Calculated properties

optPBE-vdW gives TiVN2 (R-3m) a density of states within about 0.2 eV of the Fermi level of 0.579 states/eV per atom and a mean Fermi velocity of 4.399 10⁵ m/s.